| compound | case | functional | remark | log10(k/s⁻¹) from the adsorbed state at 300 °C | log10(k/s⁻¹) from the adsorbed state at 400 °C |
|---|---|---|---|---|---|
| hydroxylated α-cristobalite SiO2(101) with 4.9 single silanols per nm² | reaction O-SiMe2(OMe)* + O3 → O-SiMe(OMe)(OOOMe)* (oxidant's insertion; following O-H* + SiMe2(OMe)2 → O-SiMe2(OMe)* + MeOH; the grafted Si is bonded to one O of the surface), 1.63 nm² simulation cell | transition-state theory on rev-vdW-DF2//r²SCAN+rVV10 | not checked against measurements; a lower path may exist; one determinant describes ozone poorly | 3.1 | 4.4 |